First-principles data

Crystal & Space group & Functional & Result \\
\hline
Sr2TeS & R-3m, no. 166 & r2SCAN+rVV10 & theoretical density 4.37 g/cm³; E_hull (compound itself excluded from the hull) 42 meV/atom; atomisation energy per atom 4.59 eV per atom \\
V5S9 & P-3m1, no. 164 & r²SCAN & maximum local magnetic moment 1.79 μB; saturation magnetisation μ_0M_s 0.32 T; magnitude of the spin polarisation P at the Fermi energy 95 %; energy change from FM to the most stable non-FM ordering 6 meV per magnetic atom \\
AcPdIn & Pnma, no. 62 & r²SCAN & atomic volume 25.9 A^3/atom \\
ZrNi4Ge2 & P4_2/mnm, no. 136 & DFT-LDA & incompressibility 204 GPa \\